Simulation summary

[Tersoff (force field)] SiGe7 (space group P3m1), -4.5% uniaxial strain along [0001], other dimensions held: lowest zone-centre optic mode frequency (negative when imaginary) = 69.98 cm-1
[PET-OMAD-S (machine-learned potential)] ordered Na0.5Li0.5NbO3 (space group R3), +1% (10-10) biaxial strain: strain energy = 1.412 meV/atom, mean in-plane normal stress in the tension-positive convention = 1.960 GPa
[PW91] Ge5C7 (space group P3m1): theoretical band gap = 0.00 eV
[DFT (PBEsol)] Hf3ZrTi2N6 (space group P-1) (remark: doubtful: it relaxed to a cell whose proportions differ from the given one's by over 8%; without LO-TO splitting): highest-frequency Γ mode without LO–TO splitting = 580 cm-1